Calculated properties

According to r2SCAN+rVV10, Bi2GaAsTe6 (P3m1) has an average volume per atom of 32.6 Å³/atom. According to r2SCAN+rVV10, Ge4Si3H2Se3Cl6 (P21/c, #14) has a magnetic moment of 0.00 Bohr magnetons per atom. According to RPBE, GaBi (P4/nmm) (compare: elements) has a V0 (RPBE) of 29.35 Å³/atom and a ΔEf (RPBE) of 0.048 eV atom⁻¹. At the r²SCAN level, titanium tin fluoride (TiSnF6) (P1, #1) shows a D_calc of 4.04 g/cm3, a decomposition energy ΔEd (compound minus competing phases) of 13 meV/atom and an E_coh per atom of 4.85 eV atom⁻¹. According to r2SCAN, intrinsic part, bands filled at 300 K, palladium germanide (Pd7Ge) (Fm-3m, #225) has a spin Hall conductivity σSH from the r2SCAN meta-GGA of 436 ħ/e S/cm and a r2SCAN spin Hall conductivity with spin polarization parallel to the spin current of 0 ħ/e S/cm. According to r2SCAN+rVV10, 2H-LiTaSe2 has an average volume per atom of 17.8 Å³/atom. According to r2SCAN+rVV10, a (10-11) slab of TlCu3In6GeTe13 (R3, #146) (remark: may be polar) has a surface energy σ of 0.46 J/m². At the r2SCAN+U level, tungsten molybdenum oxide (WMoO6) (P-1, #2) shows a static relative permittivity of 29.0.